Computed values

According to r2SCAN+rVV10, the reaction Ti-O + NH3 → Ti-NH2 + H-O of one molecule with one Ti-O bond in TiO2 in the amorphous state (at one 1.79 Å bond picked for a low product, with the attacked Ti bonded to 5 O, and the leaving O to 2 Ti at an angle of 138° to the bond, with the molecule beside it, before it reacts) (remark: a learned potential made the glass; other bonds change too) has a Bader charge on the attacked Ti atom of 2.29 e, a Bader charge q(O) of the leaving atom of -1.04 e, a Bader charge on the N atom of the molecule of -1.24 e and a net atomic charge of the transferred H from Bader analysis of 0.48 e. At the r2SCAN+rVV10 level, the reaction Ti-O + H2O → Ti-OH + H-O of one molecule with one Ti-O bond in amorphous SrTiO3 (at one 1.83 Å bond picked as typical, with the attacked Ti bonded to 5 O, and the leaving O to 2 Ti and 2 Sr at angles of 90°, 94° and 129° to the bond, before the molecule comes) (remark: a learned potential made the glass) shows a Bader charge on the attacked Ti atom of 2.18 e and a Bader charge q(O) of the leaving atom of -1.27 e.